Computed values

At the HSE06 hybrid DFT level, tetragonal Al₂Co₃V (space group P4/mmm) (+2.4% [001] uniaxial strain, lateral dimensions fixed) shows a computed band gap E_g of 0.0 eV. According to HSE06 hybrid DFT, tetragonal CuSrPF (space group P4/nmm) has a bulk modulus B_0 of 70 GPa.